Computed values

Compound	Symmetry	Method	Remark	Result
CuMo₄Ti₅	P4/mmm, no. 123	EAM (force field)	-	lowest zone-center optical phonon frequency (negative if imaginary) 70.95 cm-1
PbFCl-type ClErO	-	DFT-r2SCAN	doubtful: the cell isn't fully relaxed	maximum local spin moment 2.877 μB